{"formula": "Pt3NiGe2Si2", "sg": "Pm", "xc": "GGA-PBEsol", "D(E) averaged from about 0.2 eV below to about 0.2 eV above EF [states/eV per atom]": 0.281}